Simulation summary

PBEsol ΔSCF on r2SCAN geometries predicts that a Zr atom (bonded to 4 O at 2.08 to 2.35 Å and 1 Ti at 3.72 Å; 1.9 Å from the defect's centre; 2.8 Å into the orthorhombic Hf0.5Zr0.5O2 from the electrode's outer plane that the polarization points towards) at an O vacancy (4.4 Å into the orthorhombic Hf0.5Zr0.5O2 from the electrode's outer plane that the polarization points towards) in a stack of TiN(111)–Hf0.5Zr0.5O2–TiN(111) sandwich structure with Hf0.5Zr0.5O2 in the orthorhombic phase (remark: atoms' shifts narrowly missed their lab check; one small model of the interface; the stack's own moments are left out; a final state screened by an electron from the metal, up to 1 eV under the poorly screened one; the oxide's binding energies are probably too high) has a Zr 3d binding energy relative to gas-phase ZrF4 (solid referenced to the Fermi level, gas to the vacuum level) of -10.31 eV.

r2SCAN ΔSCF gives a Zr atom (bonded to 6 O at 2.03 to 2.25 Å and 1 F at 2.09 Å; bonded to the added F; 3.2 Å into the orthorhombic Hf0.5Zr0.5O2 from the electrode's outer plane that the polarization points towards) at interstitial F (2.5 Å into the orthorhombic Hf0.5Zr0.5O2 from the electrode's outer plane that the polarization points towards) in a stack of orthorhombic Hf0.5Zr0.5O2 between W(001) electrodes with 6.0 more O per nm² (remark: atoms' shifts narrowly missed their lab check; one small model of the interface; the stack has a lower, rebuilt form; includes a wider rearrangement of the stack; a final state screened by an electron from the metal, up to 1 eV under the poorly screened one; the oxide's binding energies are probably too high) a Zr 3d binding energy relative to gas-phase ZrF4 (solid referenced to the Fermi level, gas to the vacuum level) of -9.14 eV.

LAK ΔSCF on r2SCAN geometries predicts that a Zr atom (bonded to 6 O at 2.07 to 2.33 Å and 1 N at 2.35 Å; bonded to the added N; 3.0 Å into the monoclinic ZrO2(010) from the electrode's outer plane) at N on O's site (0.7 Å outside the electrode's outer plane) in a stack of monoclinic ZrO2(010) between TiN(001) electrodes with 5.5 more O per nm² (remark: atoms' shifts narrowly missed their lab check; one small model of the interface; includes a wider rearrangement of the stack; atoms move off their sites; a final state screened by an electron from the metal, up to 1 eV under the poorly screened one; the oxide's binding energies are probably too high) has a Zr 3d binding energy relative to gas-phase ZrF4 (solid referenced to the Fermi level, gas to the vacuum level) of -9.09 eV.